When a C atom (in C9H24HfN3; bonded to 3 H and C; one of 3 alike) of the adsorbed product of the step O-H* + Hf(NEtMe)4 → O-Hf(NEtMe)3* + HNEtMe on hydroxylated hexagonal La2O3(0001), with 10.0 OH per nm² (coverage 0.83 per nm²) is calculated with r²SCAN+rVV10 (remark: one of several forms of this termination; the surface is metastable, as it has a lower form; the product may have lower forms), the bond length C-H is 1.09 Å, the bond length C-C is 1.53 Å and the height above the adsorbate-free surface's top heavy atom is 3.9 Å.

We ran RPBE//r²SCAN+rVV10 on the etch step *AlCl + HCl(g) → *AlCl-Cl + H (on 1 Cl) (HCl splitting its H-Cl bond; once the site has reacted with 1 HCl) on Al2O3 (amorphous, clean surface) (at a site with one Al that starts bonded to O at 1.71, O at 1.79, O at 1.82 and Cl at 2.11 Å, 1.11 nm² cell) (remark: not checked against measurements; one patch of a glass that a learned potential made; other bonds change too) and found that its energy of the same dissociation (from the separated reactants to its lowest product found, which may be bonded otherwise than in the equation) is -0.41 eV.

When the aqueous [MoO3Cl2(H2O)]²⁻/[MoOCl2(OH)3]²⁻ couple with H⁺ uptake is calculated with ωB97M-V/SMD//B3LYP-D4 with no outer waters (remark: this method missed its lab check; the method's mean absolute error on like measurements is 0.49 V), the standard reduction potential vs SHE is 0.17 V.

When iodine at an interstitial site (I_{i}) in Mo (No. 229) (under 1 bar of I2, if no compound forms) is calculated with RPBE on rescaled r²SCAN geometries (remark: not checked against measurements; the small cell strains the interstitial, raising its energy), the log10 of the solubility in I atoms per host atom (100 °C) is -148.6, the log10 of the solubility in I atoms per host atom (400 °C) is -84.3 and the log10 of the solubility in I atoms per host atom (800 °C) is -54.4.

We ran binary-encounter-Bethe (BEB) theory on G0W0 levels//ωB97X-D3(BJ) on gaseous TiMeCl3 (name: trichloro(methyl)titanium) (remark: not checked against measurements) and found that its electron-impact ionization rate coefficient (Maxwellian electrons, kT = 2 eV) is 2.7e-16 m³/s, its electron-impact ionization rate coefficient (Maxwellian electrons, kT = 3 eV) is 2.8e-15 m³/s, its electron-impact ionization rate coefficient (Maxwellian electrons, kT = 5 eV) is 2.1e-14 m³/s and its electron-impact ionization rate coefficient (Maxwellian electrons, kT = 10 eV) is 1.2e-13 m³/s.

When the magnesium–aluminum complex (Mg_{C}–Al_{C}) in C (No. 227) (charge 0, spin 1/2, about Cs symmetry, nucleus: C with 4 C at 1.51 to 1.55 Å, 1.51 Å from the atom with the most spin, mean of 2 alike) is calculated with HSE06, the principal ¹³C hyperfine value (smallest in size) is -6.79 MHz, the principal ¹³C hyperfine value (middle in size) is -9.41 MHz, the principal ¹³C hyperfine value (largest in size) is -10.2 MHz and the core-polarization part of the isotropic ¹³C hyperfine coupling is 0.27 MHz.

When bromine at an interstitial site (Br_{i}) in RhAl (No. 221) (most stable site, Br next to 2 Al and 4 Rh) is calculated with r2SCAN (remark: rough, from a coarse k-mesh), the relaxation volume is 33.9 Å³.

We ran HISS on C on Si's site near the interface of nitrided SiO2 on the polar faces of 4H-SiC (2.7 Å into the amorphous SiO2 from interface 2, the C face, (000-1), of 4H-SiC against nitrided SiO2, at a site bonded to 4 O, Fermi level at the VBM of 4H-SiC, against graphite and Si) (remark: one site in one model; not checked against measurements) and found that its formation energy (charge 0) is 7.18 eV.

We ran rev-vdW-DF2 on the reaction SiH2Cl2* → SiHCl2* + H* on Si-terminated CoSi2(111) precovered with 1.3 iPr-amd per nm² (1.49 nm² cell, iPr-amd: N,N'-diisopropylacetamidinate) (remark: this method missed its lab check on clean surfaces' barriers) and found that its activation barrier from the adsorbed reactant is 0.78 eV, its reverse activation barrier from the separately adsorbed products is 1.91 eV and its energy of the transition state relative to the gas-phase reactant is 0.42 eV.

We ran r²SCAN+rVV10 on HCOOH(ads) on bare monoclinic-phase HfO2(001) (coverage 0.95 per nm², intact) (remark: the surface is metastable, as it has a lower form; at best metastable, as a reacted form is lower in r2SCAN+rVV10; a bond of the surface opens) and found that its net Bader charge on the adsorbate is -0.12 e and its vacuum level shift on adsorption is -0.13 eV.

We ran rev-vdW-DF2//r²SCAN+rVV10 on the reaction CH3(g) + H* → CH4(g) (abstraction by a radical) at a surface N adatom on H-covered InN(0001)-2×2 with N adatoms (1.30 nm² cell) (remark: r2SCAN+rVV10 missed its lab check on barriers; a higher saddle may lie on the way; the barrier may be largely the molecule's release from another site) and found that its transition-state energy (relative to the separated reactants) is 0.11 eV and its reverse barrier (from the adsorbed products) is 0.26 eV.

When the Si–N bond-breaking reaction of SiH(OH)2-NHSiH3 (a cluster representing silicon nitride) with HF and H3PO4 in water (3 further explicit waters, etchant at 1 mol/L, its parts already together, associative path) is calculated with r²SCAN-D4/SMD//B3LYP-D4 (remark: this method missed its lab check; the change with temperature is unreliable; ωB97M-V's Si-N barriers are far below those from measured etch rates), the log10 of the Eyring rate per bond in s⁻¹ (80 °C, 1 mol/L of preassociated etchant) is 6.6 and the log10 of the Eyring rate per bond in s⁻¹ (160 °C, 1 mol/L of preassociated etchant) is 5.8.